rhombohedral Sb3AsSe3 [R3m], sulfur-for-arsenic substitution, 1 in 4 | LDA (remark: doubtful) | total spin magnetic moment of the cell 0.145 Bohr magnetons | maximum local spin moment 0.019 Bohr magnetons
trigonal LaY3O6 [P3m1], (11-20) slab, 7.4 Å film | r2SCAN | E_vac − E_CBM 1.12 eV
monoclinic WMoSi4 [C2/m] | PBE | minimum atomic pair distance r_min 2.603 Å
cubic Si4GeC3 [P-43m] | PBEsol (remark: doubtful) | density of states N(E) averaged over approximately EF ± 0.4 eV 0.124 states/eV per atom